{"compound": "In6P5As", "space_group": "C2", "method": "SevenNet-l3i5 (machine-learned potential)", "formation energy [eV/atom]": -0.23}
{"compound": "NbRhTaTi", "space_group": "P4mm, no. 99", "method": "mBEEF", "remark": "doubtful: it includes the strain energy of another functional's geometry", "formation energy [eV/atom]": -0.39}
{"compound": "ErISe", "space_group": "Pmmn, no. 59", "system": "freestanding sheet, 2-layer-thick film", "method": "r2SCAN+D3(BJ)", "remark": "not the ground state; doubtful: the cells may be in different spin or electronic states, so their differences needn't come from the stated change", "theoretical band gap [eV]": 0.94}
{"compound": "Sr3Pt4Ge2", "space_group": "C2/m", "method": "PBEsol", "density of states within about 0.4 eV of the Fermi level [states/eV per atom]": 0.427}
{"compound": "CaNNiP", "space_group": "P4/nmm, no. 129", "system": "(100) slab, 5.4-Å-thick slab", "method": "PET-OMat-S (machine-learned potential)", "surface energy [J/m2]": 1.20}
{"compound": "AlAs6In5", "space_group": "P31m, no. 157", "system": "neutral arsenic vacancy defect (Vac_As) (site 3 of 3), 36-atom simulation cell, with respect to the elemental phases", "method": "r2SCAN+D3(BJ)-ATM", "remark": "doubtful", "formation energy [eV]": 2.80}
{"compound": "PtY2Zn3", "space_group": "Pmm2, no. 25", "system": "cadmium-for-zinc substitution (Cd_Zn) (next to 2 Pt and 1 Zn), sublattice concentration 1/24", "method": "HSE06", "density of states within about 0.4 eV of the Fermi level [states/eV per atom]": 0.516}
{"compound": "CdHg3S5Zn", "space_group": "Cm, no. 8", "system": "neutral mercury vacancy defect (Vac_Hg) (site 3 of 3), 30-atom simulation cell, with respect to the elemental phases", "method": "PET-MAD-S 1.6 (machine-learned potential)", "formation energy [eV]": 2.49}
{"compound": "WCo4NiSi9", "space_group": "R3m", "system": "neutral Si vacancy (site 2 of 9), 45-atom cell, from the pure elements", "method": "HSE06", "remark": "doubtful: it includes the strain energy of another functional's geometry", "formation energy [eV]": 2.66}
{"compound": "HfZr2MoC4", "space_group": "R3m", "system": "(11-20) surface, 6.5 Å film", "method": "BLYP", "remark": "doubtful: it includes the strain energy of another functional's geometry", "surface energy [J/m2]": 2.54}
{"compound": "MnNb2Pd", "space_group": "P4/mmm, no. 123", "method": "PBEsol", "density of states within about 0.2 eV of the Fermi level [states/eV per atom]": 0.750, "mean Fermi velocity [10⁵ m/s]": 3.269}
{"compound": "GaNiPtSc", "space_group": "P-6m2, no. 187", "system": "(11-20) slab, 6.2-Å-thick slab", "method": "BEEF-vdW", "work function [eV]": 4.33}
{"compound": "I3InSn", "space_group": "C2/m, no. 12", "method": "PBEsol", "electron effective mass [m_e]": 0.31}
{"compound": "AuGaSe2", "space_group": "P42/m", "system": "neutral Ga vacancy, 32-atom cell, from the pure elements", "method": "r2SCAN", "formation energy [eV]": 3.72}
{"compound": "GeTi2", "space_group": "I4/mmm, no. 139", "system": "(001) slab, 21.4-Å-thick slab", "method": "HISS", "work function [eV]": 3.68}
{"compound": "P3Ti5", "space_group": "P63/mcm, no. 193", "system": "neutral phosphorus vacancy defect (Vac_P), calculated in a cell of 32 atoms", "method": "r2SCAN", "mean outward shift of the defect site's first shell of neighbours [Å]": -0.018, "largest shift of a host atom [Å]": 0.162}
{"compound": "ilmenite-type CdO3Sn", "system": "silicon-for-oxygen substitution (Si_O), sublattice concentration 1/24", "measured": "undoped CdO3Sn (ilmenite, R-3): band gap 3.07 eV", "method": "OFR2", "theoretical widest gap near the Fermi level [eV]": 1.055, "theoretical gap between filled and empty levels [eV]": 0.479}
{"compound": "CaSe4Y2", "space_group": "Imma, no. 74", "method": "HSEsol+SOC", "theoretical band gap [eV]": 1.74}
{"compound": "AuZr8", "space_group": "I4/mmm, no. 139", "system": "(100) slab, 4.8-Å-thick slab", "method": "BEEF-vdW", "density of states within about 0.2 eV of the Fermi level [states/eV per atom]": 1.823}
{"compound": "Cl4Cs2O2Os", "space_group": "I4/mmm, no. 139", "system": "(100) slab, 7.2-Å-thick slab", "method": "HSE06", "surface energy [J/m2]": 0.08}
{"compound": "SZn", "space_group": "Cm, no. 8", "system": "silicon-for-sulfur substitution (Si_S) (site 4 of 5), sublattice concentration 1/20", "method": "PET-OMat-S (machine-learned potential)", "substitution energy [eV]": 4.15}
{"compound": "TiWMoAl", "space_group": "F-43m", "system": "neutral W vacancy, 32-atom cell, from the pure elements", "method": "optB86b-vdW", "remark": "doubtful: it includes the strain energy of another functional's geometry", "formation energy [eV]": 1.70}
{"compound": "B3C3Si4Ti10", "space_group": "P2/m, no. 10", "method": "vdW-DF-cx", "density of states within about 0.4 eV of the Fermi level [states/eV per atom]": 0.341}
{"compound": "AuCrPd2", "space_group": "P4/mmm, no. 123", "method": "r2SCAN", "volume [Å³/atom]": 15.4}
{"compound": "CuPd2Sn", "space_group": "P4/mmm, no. 123", "system": "neutral palladium on the tin site (Pd_Sn), calculated in a cell of 32 atoms", "method": "r2SCAN", "density of states within about 0.4 eV of the Fermi level [states/eV per atom]": 0.324}
{"compound": "MoSi2W", "space_group": "P4mm, no. 99", "system": "(110) slab, 11.2-Å-thick slab", "method": "HSEsol", "work function [eV]": 4.65}
{"compound": "cubic Laves phase Mo2Zr", "system": "tungsten-for-molybdenum substitution (W_Mo), doped with 25% tungsten", "method": "r2SCAN", "lattice constant a [Å]": 7.609, "mean distance from the doped site to its 6 nearest neighbours [Å]": 2.697, "change in volume per atom [%]": 0.359}
{"compound": "Sc3RhPd2Ga3", "space_group": "P-62m", "method": "SG4", "density of states within about 0.4 eV of the Fermi level [states/eV per atom]": 0.645}
{"compound": "B1 CHf", "method": "MS2", "density of states within about 0.4 eV of the Fermi level [states/eV per atom]": 0.138}
{"compound": "CaAu6Si2", "space_group": "P4/mmm", "method": "r2SCAN+SOC", "density of states within about 0.4 eV of the Fermi level [states/eV per atom]": 0.290}
{"compound": "Br2FKSn", "space_group": "P21/m, no. 11", "system": "neutral bromine vacancy defect (Vac_Br) (5-fold site), 30-atom simulation cell, with respect to the elemental phases", "method": "rVV10", "formation energy [eV]": 3.14}
{"compound": "BiLiSn3Te5", "system": "(11-20)-oriented slab, ca. 9 Å thick, in the ordered crystal's own setting", "method": "HSE03", "theoretical band gap [eV]": 0.78}